Computed values

With PET-MAD-S 1.6 (machine-learned potential), we obtain for 3C-aluminium nitride a Tr(κ_L)/3 at room temperature of 298.3 W m⁻¹ K⁻¹ and a mean κ_lat of the monoisotopic crystal at room temperature of 298.8 W m⁻¹ K⁻¹. When AlN (P63mc) is measured, the thermal conductivity is 285 W/(m K) (300 K). With PET-OMat-S+D3(BJ) (machine-learned potential), we obtain for zinc-blende boron monoarsenide a Tr(κ_L)/3 at room temperature of 1073 W m⁻¹ K⁻¹ and a mean κ_lat of the monoisotopic crystal at room temperature of 1207 W m⁻¹ K⁻¹. In experiments on it, the thermal conductivity is 1300 W/(m K) (zincblende, single crystal, 298 K).